DFT results

r2SCAN-D4//ωB97X-D3(BJ) predicts that the gas-phase dissociation Et2O → CH3CH2OCH2 + CH3 (parent molecule: diethyl ether) (remark: not checked against measurements) has a D_0 of 3.33 eV.